When Ga₂B₂N₃P (No. 25) is calculated with PET-OMAD-S (machine-learned potential) (remark: doubtful: it includes the strain energy of another functional's geometry), the formation enthalpy is -0.1 eV atom⁻¹. We ran r2SCAN on Mn₂NBr (No. 166) (remark: not the ground state; doubtful) and found that its formation enthalpy is -0.5 eV atom⁻¹. We ran PW91 on TaSbO₅ (No. 38) (remark: doubtful: it includes the strain energy of another functional's geometry) and found that its formation enthalpy is -2.0 eV atom⁻¹. When In3GaSb4 (Pmm2) is calculated with RPBE, the formation enthalpy is -0.2 eV atom⁻¹. We ran LDA on ordered Hg₀.₂Zn₀.₈S (No. 119) and found that its formation enthalpy is -0.8 eV atom⁻¹. When WHfO₅ (No. 107) is calculated with PW91, the formation enthalpy is -2.7 eV atom⁻¹. We ran r2SCAN on InPb₂N (No. 63) (remark: doubtful: it includes the strain energy of another functional's geometry) and found that its formation enthalpy is 0.4 eV atom⁻¹. We ran PBE+D3(BJ) on ordered KAlS₀.₅Se₁.₅ (No. 156) and found that its formation enthalpy is -0.9 eV atom⁻¹. When PtRuMn₆N₂ (No. 123) is calculated with PET-OMat-S (machine-learned potential), the formation enthalpy is -0.3 eV atom⁻¹. When Ti₃SnBa₂O₉ (No. 123) is calculated with PBEsol, the formation enthalpy is -2.9 eV atom⁻¹. We ran PET-OMAD-S (machine-learned potential) on In2GaSbAs4 (I-4) and found that its formation enthalpy is 0.0 eV atom⁻¹. When PdCo₂Mn (No. 99) is calculated with PBE, the formation enthalpy is 0.0 eV atom⁻¹. When GaIn₂SeS₃ (No. 156) is calculated with r2SCAN+rVV10 (remark: doubtful: it includes the strain energy of another functional's geometry), the formation enthalpy is -0.6 eV atom⁻¹. We ran SevenNet-l3i5 (machine-learned potential) on a 2D slab of ordered In₀.₅Ga₀.₅Te and found that its formation enthalpy is -0.3 eV atom⁻¹. We ran PBE on a 2D slab of InSe and found that its formation enthalpy is -0.5 eV atom⁻¹. We ran PBEsol on YSc2N3 (P4/mmm) (remark: doubtful: it includes the strain energy of another functional's geometry) and found that its formation enthalpy is -1.9 eV atom⁻¹.